r2SCAN predicts that CuRhSnSe4 in Imma, No. 74 has an elastic constant C11 of 130 GPa, an elastic constant C12 of 44.0 GPa, an elastic constant C13 of 59.4 GPa, an elastic constant C22 of 137 GPa, an elastic constant C23 of 60.0 GPa and an elastic constant C33 of 118 GPa.